First-principles data

According to WC, RuTiCN [P63mc] (pressure: 4 GPa) has a near-Fermi-level density of states (DOS, window half-width ≈ 0.2 eV) of 0.445 states/eV per atom. At the TPSS level, rock-salt InN [Fm-3m] shows a near-Fermi-level density of states (DOS, window half-width ≈ 0.2 eV) of 0.013 states/eV per atom and a total energy per atom referenced to the wurtzite (B4) structure of 112.5 meV atom⁻¹. According to DFT-PBEsol, CoPt2NiSi4 [Pm] (+2% axial strain along [001] at fixed cross-section) has a near-Fermi-level density of states (DOS, window half-width ≈ 0.2 eV) of 0.266 states/eV per atom, a strain-induced change in total energy of 4.763 meV atom⁻¹ and a longitudinal stress in uniaxial tension (+) or compression (−) of 5.800 GPa. According to optB86b-vdW, ZrTiSi4 [F222] (-1.6% isotropic strain within the (010) plane) has a near-Fermi-level density of states (DOS, window half-width ≈ 0.2 eV) of 0.352 states/eV per atom, a strain-induced change in total energy of 10.60 meV atom⁻¹ and a mean in-plane stress σ_∥ (positive = tensile) of -6.966 GPa. At the DFT-PBE level, Ru3Te5Se [Cm] (remark: doubtful) shows a near-Fermi-level density of states (DOS, window half-width ≈ 0.2 eV) of 0.229 states/eV per atom. At the DFT-PBEsol level, La2FeAlO6 [I4/m] (remark: doubtful) shows a near-Fermi-level density of states (DOS, window half-width ≈ 0.2 eV) of 0.500 states/eV per atom, a spin polarization P close to the Fermi level of -100 % and a maximum spin magnetic moment on a single atom of 0.879 μ_B. At the DFT-PBE level, NbMoAs2 [P-6m2] (+3.6% shear strain between [1-100] and [11-20]) shows a near-Fermi-level density of states (DOS, window half-width ≈ 0.2 eV) of 0.698 states/eV per atom. According to SCAN, PtNi3Si4 [Pm] (-1.5% isotropic strain within the (100) plane) has a near-Fermi-level density of states (DOS, window half-width ≈ 0.2 eV) of 0.276 states/eV per atom. At the DFT-PBEsol level, Sc2Nb2CN3 [R-3m] (-2% biaxial strain in the (0001) plane) shows a near-Fermi-level density of states (DOS, window half-width ≈ 0.2 eV) of 0.352 states/eV per atom, a strain-induced change in total energy of 14.79 meV atom⁻¹ and a mean in-plane stress σ_∥ (positive = tensile) of -10.48 GPa. According to DFT-PBEsol, BaBC7 [Amm2] has a near-Fermi-level density of states (DOS, window half-width ≈ 0.2 eV) of 0.217 states/eV per atom. According to PW91, RuCr2MoN4 [Pmm2] has a near-Fermi-level density of states (DOS, window half-width ≈ 0.2 eV) of 0.611 states/eV per atom. According to AM05, PdFe [Pm-3m] (constrained to the CoFe lattice) has a near-Fermi-level density of states (DOS, window half-width ≈ 0.2 eV) of 1.337 states/eV per atom, a Fermi-surface average of v_F of 3.080 10⁵ m/s, a spin polarization P close to the Fermi level of -77.29 % and a maximum spin magnetic moment on a single atom of 2.746 μ_B. In experiments on unstrained PdFe (CuAu (L1_0) type, ordered, P4/mmm), the ordered moment is 2.9 μB (for Fe, extrapolated to 0 K, neutron diffraction and magnetization). At the vdW-DF2 level, Ti4VN5 [Immm] shows a near-Fermi-level density of states (DOS, window half-width ≈ 0.2 eV) of 0.609 states/eV per atom. According to DFT-PBEsol, ZrTa4C5 [R-3m] (-3% isotropic strain within the (0001) plane) has a near-Fermi-level density of states (DOS, window half-width ≈ 0.2 eV) of 0.277 states/eV per atom. At the DFT-PBE level, HfTi3Si3Ge [Pm] (+2% axial strain along [001] at fixed cross-section) shows a near-Fermi-level density of states (DOS, window half-width ≈ 0.2 eV) of 0.329 states/eV per atom, a strain-induced change in total energy of 3.929 meV atom⁻¹ and a longitudinal stress in uniaxial tension (+) or compression (−) of 3.988 GPa. According to DFT (LDA), W2MoSi6 [Fmmm] (+1.6% strain applied along the [010] axis) has a near-Fermi-level density of states (DOS, window half-width ≈ 0.2 eV) of 0.109 states/eV per atom. At the BLYP level, VPtPd2Si4 [Pm] shows a near-Fermi-level density of states (DOS, window half-width ≈ 0.2 eV) of 0.648 states/eV per atom. According to DFT (LDA), TiNbC2 [P4/mmm] has a near-Fermi-level density of states (DOS, window half-width ≈ 0.2 eV) of 0.320 states/eV per atom and a Fermi-surface average of v_F of 6.190 10⁵ m/s. According to AM05, PdHgPb4 [I422] has a near-Fermi-level density of states (DOS, window half-width ≈ 0.2 eV) of 0.403 states/eV per atom. According to DFT-PBEsol, WMoN2 [Pmm2] (+3% isotropic strain within the (001) plane) has a near-Fermi-level density of states (DOS, window half-width ≈ 0.2 eV) of 0.537 states/eV per atom, a Fermi-surface average of v_F of 5.268 10⁵ m/s, a strain-induced change in total energy of 42.84 meV atom⁻¹ and a mean in-plane stress σ_∥ (positive = tensile) of 21.89 GPa. At the DFT-PBEsol level, BaPbCu2O4 [Amm2] shows a near-Fermi-level density of states (DOS, window half-width ≈ 0.2 eV) of 0.188 states/eV per atom. According to DFT (LDA), PtBi [Pm-3m] has a near-Fermi-level density of states (DOS, window half-width ≈ 0.2 eV) of 0.423 states/eV per atom. According to optB88-vdW, HfTiSe4 [P-3m1] (constrained to the HfTiS4 lattice) has a near-Fermi-level density of states (DOS, window half-width ≈ 0.2 eV) of 0.239 states/eV per atom. According to LDA+SOC, In [Pm-3m] has a near-Fermi-level density of states (DOS, window half-width ≈ 0.2 eV) of 0.517 states/eV per atom and a Fermi-surface average of v_F of 13.79 10⁵ m/s. At the DFT-PBEsol level, Mn4N [P-43m] (remark: doubtful) shows a near-Fermi-level density of states (DOS, window half-width ≈ 0.2 eV) of 1.310 states/eV per atom. At the r2SCAN+rVV10 level, TaWP2Cl2 [P-6m2] (remark: doubtful: the k-mesh, or the interpolation on it, may be too coarse) shows a near-Fermi-level density of states (DOS, window half-width ≈ 0.2 eV) of 0.483 states/eV per atom. At the DFT-PBE level, Fe2CoPdNi4 [C2/m] (+1.5% strain applied along the [010] axis) shows a near-Fermi-level density of states (DOS, window half-width ≈ 0.2 eV) of 0.766 states/eV per atom, a spin polarization P close to the Fermi level of -59.99 %, a maximum spin magnetic moment on a single atom of 2.910 μ_B, a strain-induced change in total energy of 1.183 meV atom⁻¹ and a longitudinal stress in uniaxial tension (+) or compression (−) of 2.271 GPa. At the DFT-PBEsol level, GeSi4C [P3m1] shows a near-Fermi-level density of states (DOS, window half-width ≈ 0.2 eV) of 0.067 states/eV per atom. At the DFT (LDA) level, Ti2PtSe2Te4 [P3m1] shows a near-Fermi-level density of states (DOS, window half-width ≈ 0.2 eV) of 0.510 states/eV per atom. According to DFT-PBE, K6CSe [P-6m2] (remark: doubtful) has a near-Fermi-level density of states (DOS, window half-width ≈ 0.2 eV) of 0.443 states/eV per atom. At the TPSS level, AgBSi [P63/mmc] shows a near-Fermi-level density of states (DOS, window half-width ≈ 0.2 eV) of 0.144 states/eV per atom. According to DFT (LDA), A15 Ta3Au (+0.75% isotropic strain within the (001) plane) has a near-Fermi-level density of states (DOS, window half-width ≈ 0.2 eV) of 1.362 states/eV per atom, a strain-induced change in total energy of 3.070 meV atom⁻¹ and a mean in-plane stress σ_∥ (positive = tensile) of 3.754 GPa.